Simulation summary

compound, case, theory, remark, "core-level Ta 4f7/2 binding energy (from the vacuum level of the adsorbate-free surface, calibrated to one measured line) [eV]"
"hydroxylated monoclinic HfO2(-111), with 2.3 terminal OH and 2.3 bridging OH per nm²", "Ta atom (in C12H29N3Ta; bonded to 3 N, and to 2 O of the surface) of the adsorbed product of the step O-H* + Ta(NtBu)(NEt2)3 → O-Ta(NtBu)(NEt2)2* + HNEt2, coverage 0.76 per nm²", r2SCAN ΔSCF on r2SCAN+rVV10 geometries, "its lab check passed, but had no case like this; its calibration, in a metal, may not carry over; the product may have lower forms; less sure for a transition metal in a compound", 30.03